compound	system	method	remark	infrared intensity (per cell, field normal to the surface) [km/mol]
hydroxylated m-HfO2(-111) (2.3 terminal OH and 2.3 μ-OH per nm²)	band of the C-H stretch of CH bonded to two C (5 modes per cell) at the reacting site after the step OH* + aniline → NHPh* + H2O, 1.3 nm² per periodic cell	r2SCAN+rVV10	not checked against measurements; the product may have lower forms	7.2